Computed values

Formula; System; Theory; Remark; Static dielectric constant
beta-NaS; biaxial ε∥ = +1.5%, (11-20) plane; GGA-PBEsol; doubtful; 8.1